bare monoclinic ZrO2(-111), surface Zr atom (bonded to 6 O, and to S of the adsorbate; 1.3 Å below the adsorbate-free surface's top heavy atom) beside reacted MeSH (split into CH3S (on Zr) and H (on O)), coverage 0.75 per nm²
functional: r²SCAN+rVV10
remark: other products may be lower
smallest bonded Zr–O distance: 2.07 angstrom
longest Zr-O bond distance: 2.26 angstrom
interatomic distance of the Zr-S bond (substrate to adsorbate): 2.63 angstrom